crystal	space group	functional	Drude plasma energy ħω_p [eV]
rhombohedral Ca2Hf2ON3	R-3m, No. 166	r²SCAN, from the optical spectrum	4.18
tetragonal GeNbSe	P4/nmm, No. 129	r²SCAN, from the optical spectrum	3.35
tetragonal Li3Au2Sn2	P-4m2, No. 115	r²SCAN, from the optical spectrum	6.69
tetragonal Li3Y13O10N6	P4/mmm, No. 123	r²SCAN, from the optical spectrum	3.94